Q: What does r²SCAN+rVV10 give for the etch step (*Si)2SiBr2 + HBr(g) → (*Si)SiBr3 + *SiH (HBr breaking the Si-Si back bond; once the site has reacted with 1 Br2) on Si(100)-(2×1):Br with one Br on each dimer atom (lateral cell area of 1.18 nm²) (remark: includes the strain of a crowded layer; one ligand starts as a bridge to another atom; other bonds change too; the saddle covers only a later part of the step)?
A: The Si-Br distance at the transition state (a bond that the reaction forms) is 3.44 Å, the Si-H distance at the transition state (a bond that the reaction forms) is 1.65 Å, the Br-H distance at the transition state (a bond that the reaction breaks) is 1.92 Å, the Si-Si distance at the transition state (a bond that the reaction breaks) is 2.68 Å and the lower bound on the transition state's imaginary frequency is 478 cm-1.